Calculated properties

At the DFT-PBEsol level, the Ba-Pd-Zn-Ga compound BaPdZnGa in #160 shows a density of states N(E) averaged over approximately EF ± 0.2 eV of 0.541 states/eV per atom, an avg. Fermi velocity vF of 5.348 10⁵ m/s, a G_VRH of 20.27 GPa, a Young's modulus (Voigt–Reuss–Hill average) of 54.17 GPa, a C11 of 116.8 GPa and a C12 of 58.44 GPa.
At the DFT-HSE06 level, the Mg-Ir compound MgIr2 in #227 shows a density of states N(E) averaged over approximately EF ± 0.2 eV of 0.673 states/eV per atom.
At the DFT-PBEsol level, SbRuF6 in #148 shows a density of states N(E) averaged over approximately EF ± 0.2 eV of 0.874 states/eV per atom, a spin polarization near the Fermi level of -99.67 %, a G_VRH of 16.25 GPa, a Young's modulus (Voigt–Reuss–Hill average) of 36.33 GPa, a C11 of 31.78 GPa and a C12 of -5.58 GPa.
According to HSE12s, Si5C2Ge3 in #160 (at 4 GPa) has a density of states N(E) averaged over approximately EF ± 0.2 eV of 0.092 states/eV per atom.
According to r2SCAN+rVV10, Cu2OSe in #9 has a density of states N(E) averaged over approximately EF ± 0.2 eV of 0.855 states/eV per atom.
According to DFT-PBEsol, YRhC2 in Amm2 has a density of states N(E) averaged over approximately EF ± 0.2 eV of 0.208 states/eV per atom, a G_VRH of 78.95 GPa, a Young's modulus (Voigt–Reuss–Hill average) of 204.6 GPa, a Poisson's ratio (Voigt–Reuss–Hill average) of 0.296, a polycrystalline longitudinal elastic wave velocity vl of 6.278 km s⁻¹ and an isotropic aggregate VS of 3.381 km s⁻¹.
At the vdW-DF3-opt1 level, PtAu2 in C2/m shows a density of states N(E) averaged over approximately EF ± 0.2 eV of 0.511 states/eV per atom.
According to DFT (LDA), the Ta-Al compound TaAl4 in #87 has a density of states N(E) averaged over approximately EF ± 0.2 eV of 0.553 states/eV per atom.
According to DFT-PBEsol, the scandium hafnium zirconium nitride ScHfZr2N in #123 has a density of states N(E) averaged over approximately EF ± 0.2 eV of 0.928 states/eV per atom, a G_VRH of 74.89 GPa, a Young's modulus (Voigt–Reuss–Hill average) of 189.8 GPa, a C11 of 214.6 GPa, a C12 of 90.82 GPa and a C13 of 93.49 GPa.
At the MS2 level, the nickel germanide NiGe in #129 (-1.5% biaxial strain in the (110) plane) shows a density of states N(E) averaged over approximately EF ± 0.2 eV of 0.293 states/eV per atom and an avg. Fermi velocity vF of 5.981 10⁵ m/s.
At the DFT-r2SCAN level, the Re-Ni compound ReNi8 in #139 shows a density of states N(E) averaged over approximately EF ± 0.2 eV of 1.197 states/eV per atom.
At the HISS+SOC level, AgCuGa2 in I-4m2 shows a density of states N(E) averaged over approximately EF ± 0.2 eV of 0.274 states/eV per atom and an avg. Fermi velocity vF of 12.82 10⁵ m/s.
According to GAM, MgSbS in #31 has a density of states N(E) averaged over approximately EF ± 0.2 eV of 0.332 states/eV per atom.
According to r2SCAN+SOC, the tungsten tantalum niobium carbide W2TaNbC4 in #47 (on the lattice of Ti2TaNbC4) has a density of states N(E) averaged over approximately EF ± 0.2 eV of 0.400 states/eV per atom.
At the DFT-r2SCAN level, the barium zinc cadmium germanide Ba2ZnCd3Ge4 in #21 shows a density of states N(E) averaged over approximately EF ± 0.2 eV of 0.189 states/eV per atom.
At the DFT-r2SCAN level, Pt2NiAl3 in R3m shows a density of states N(E) averaged over approximately EF ± 0.2 eV of 0.453 states/eV per atom.
According to DFT (LDA), the Ca-Mg-Pd compound CaMgPd6 in #123 has a density of states N(E) averaged over approximately EF ± 0.2 eV of 0.912 states/eV per atom.
According to DFT-HSE06, LaCuAl3 in I4mm (on the lattice of LaAuAl3) has a density of states N(E) averaged over approximately EF ± 0.2 eV of 0.237 states/eV per atom.
According to GFN1-xTB (tight binding), Si7C in #38 (-1% biaxial strain in the (010) plane) has a density of states N(E) averaged over approximately EF ± 0.2 eV of 0.156 states/eV per atom, an elastic strain energy of 2.035 meV per atom and a mean in-plane stress σ∥ (positive = tensile) of -1.573 GPa.
According to SCAN, the Ni-Cu compound NiCu2 in #164 (+1.5% uniaxial strain along [11-20]) has a density of states N(E) averaged over approximately EF ± 0.2 eV of 0.573 states/eV per atom and an avg. Fermi velocity vF of 4.959 10⁵ m/s.
At the DFT-PBEsol level, ScAu5 in P4/mmm (on the lattice of YAu5) shows a density of states N(E) averaged over approximately EF ± 0.2 eV of 0.388 states/eV per atom, an intraband plasma frequency ωp (isotropic average) of 5.242 eV, an intraband plasma frequency ωp (E ∥ ab) of 5.458 eV, a ħω_p,c of 4.780 eV, an orientationally averaged ρλ figure of merit of 13.07 10⁻¹⁶ Ω m² and a basal-plane ρλ of 12.74 10⁻¹⁶ Ω m².
According to rev-vdW-DF2, the Ba-Pt-In-Sn compound BaPtInSn2 in #44 has a density of states N(E) averaged over approximately EF ± 0.2 eV of 0.426 states/eV per atom, a G_VRH of 22.47 GPa, a Young's modulus (Voigt–Reuss–Hill average) of 59.50 GPa, a Poisson's ratio (Voigt–Reuss–Hill average) of 0.324, a polycrystalline longitudinal elastic wave velocity vl of 3.275 km s⁻¹ and an isotropic aggregate VS of 1.671 km s⁻¹.
At the MS-B86bl level, the Ag-Al compound Ag3Al5 in #25 shows a density of states N(E) averaged over approximately EF ± 0.2 eV of 0.290 states/eV per atom.
At the DFT-HSE06 level, the barium gold antimonide BaAu2Sb2 in #11 shows a density of states N(E) averaged over approximately EF ± 0.2 eV of 0.292 states/eV per atom.
At the DFT-r2SCAN level, the niobium tungsten silicide NbW2Si6 in #21 shows a density of states N(E) averaged over approximately EF ± 0.2 eV of 0.230 states/eV per atom.
At the DFT-PBEsol level, the Sr-Ni-Al compound SrNi2Al3 in #191 shows a density of states N(E) averaged over approximately EF ± 0.2 eV of 0.818 states/eV per atom, a G_VRH of 47.38 GPa, a Young's modulus (Voigt–Reuss–Hill average) of 121.6 GPa, a C11 of 144.5 GPa, a C12 of 40.73 GPa and a C13 of 84.39 GPa.
According to PBEsol+SOC, the terbium manganese boride TbMn2B2 in #139 (remark: not the ground state) has a density of states N(E) averaged over approximately EF ± 0.2 eV of 2.013 states/eV per atom, a maximum local spin moment of 5.844 μB and a magnitude of the largest atomic orbital magnetic moment of 1.284 μB.
According to r2SCAN+SOC, TiMoSi2C4 in #156 (at 16 GPa) has a density of states N(E) averaged over approximately EF ± 0.2 eV of 0.217 states/eV per atom.
At the DFT-HSE06 level, LaPdAsF in #129 shows a density of states N(E) averaged over approximately EF ± 0.2 eV of 0.738 states/eV per atom.
At the DFT-HSE06 level, AgPtNiZn in I-4m2 shows a density of states N(E) averaged over approximately EF ± 0.2 eV of 0.353 states/eV per atom and an avg. Fermi velocity vF of 8.664 10⁵ m/s.
At the HISS level, the magnesium gallium nitride Mg3GaN in #221 shows a density of states N(E) averaged over approximately EF ± 0.2 eV of 0.242 states/eV per atom.
At the WC level, the titanium silicide Ti2Si in #129 shows a density of states N(E) averaged over approximately EF ± 0.2 eV of 0.910 states/eV per atom.